Computed values

BaSnTi₂O₆ in Amm2 by SevenNet-0 (machine-learned potential) → volume 13.6 Å³ per atom
Heusler NbRu₂Al by PW91 → formation energy from the elements -0.65 eV/atom